Computed values

gas-phase reaction MoCp2 + Si(OH)(OSiH3)3 → MoH(OSi(OSiH3)3)Cp2, second reactant: a molecular model of a lone silanol; surface modeled: silica / PW6B95-D3(BJ)//ωB97X-D3(BJ) (remark: not checked against measurements) / activation enthalpy at 298 K (from separated reactants, triplet path) 61.8 kJ/mol
the gas-phase abstraction Rh(EtCp)(chd) + CH3 → Rh(cyclo[CH2CHCHCHCHCH])(EtCp) + CH4, chd: 1,3-cyclohexadiene / ωB97M-V//ωB97X-D3(BJ) (remark: this method missed its lab check on activation energies) / activation enthalpy at 298 K (from separated reactants, doublet path) 31.2 kJ/mol
gas-phase insertion WH2Cp2 + SiF2 → WH(SiHF2)Cp2 / PBE0-D3(BJ)//ωB97X-D3(BJ) (remark: the same calculation in ωB97M-V missed its lab check on activation energies) / activation enthalpy at 298 K (from separated reactants, singlet path) 70.5 kJ/mol
gas-phase protolysis of cyclopentadienylindium(I) with HBr to InBr + CpH / PW6B95-D3(BJ)//ωB97X-D3(BJ) (remark: the same calculation in ωB97M-V missed its lab check on activation energies) / activation enthalpy at 298 K (from separated reactants, singlet path) 27.2 kJ/mol
the gas-phase abstraction Si(CH3)4 + CF3 → Si(CH2)(CH3)3 + CHF3 / ωB97M-V//ωB97X-D3(BJ) (remark: this method missed its lab check on activation energies) / activation enthalpy at 298 K (from separated reactants, doublet path) 31.9 kJ/mol
MoF₅ + (CH₃)₃CNH₂ → Mo((CH₃)₃CNH)F₄ + HF (protonolysis, gas phase) / ωB97M-V//ωB97X-D3(BJ) (remark: this method missed its lab check on activation energies) / activation enthalpy at 298 K (from separated reactants, doublet path) -16.0 kJ/mol
gas-phase oxidative addition Rh(EtCp) + H2O → RhH(EtCp)(OH) / CCSD(T)//ωB97X-D3(BJ) (remark: the same calculation in ωB97M-V missed its lab check on activation energies; its basis overbinds saddles with such heavy atoms, so the barrier is probably too low) / activation enthalpy at 298 K (from separated reactants, singlet path) 1.0 kJ/mol
gas-phase reaction TaF₅ + HBr → TaBrF₄ + HF / PBE0-D3(BJ)//ωB97X-D3(BJ) (remark: the same calculation in ωB97M-V missed its lab check on activation energies; the saddle lies below the separated products) / activation enthalpy at 298 K (from separated reactants, singlet path) 15.5 kJ/mol
gas-phase reaction HfI4 + Si(OH)(CH3)(OSiH3)2 → Hf(OSi(CH3)(OSiH3)2)I3 + HI, second reactant: a molecular model of a silanol beside a methyl; surface modeled: a low-k organosilicate / ωB97M-V//ωB97X-D3(BJ) (remark: not checked against measurements; another of the model's groups binds in the highest saddle, which may lie too low) / activation enthalpy at 298 K (from separated reactants, singlet path) -26.8 kJ/mol
gas-phase abstraction Rh(EtCp)(CO)2 + H → Rh(cyclo[C(CH2CH2)CHCHCHCH])(CO)2 + H2 / PBE0-D3(BJ)//ωB97X-D3(BJ) (remark: the same calculation in ωB97M-V missed its lab check on activation energies) / activation enthalpy at 298 K (from separated reactants, doublet path) 28.4 kJ/mol
the gas-phase ligand exchange MoCp2Cl2 + Al(CH3)3 → Mo(CH3)Cp2Cl + Al(CH3)2Cl / ωB97M-V//ωB97X-D3(BJ) (remark: not checked against measurements; spin-contaminated; a far lower saddle may exist) / activation enthalpy at 298 K (from separated reactants, singlet path) 23.1 kJ/mol
gas-phase reaction Ta(CH₃O)(CH₃)₃Cl + CH₃OH → Ta(CH₃O)₂(CH₃)₃ + HCl / r²SCAN-D4//ωB97X-D3(BJ) (remark: the same calculation in ωB97M-V missed its lab check on activation energies; the saddle lies below the separated products) / activation enthalpy at 298 K (from separated reactants, singlet path) 1.8 kJ/mol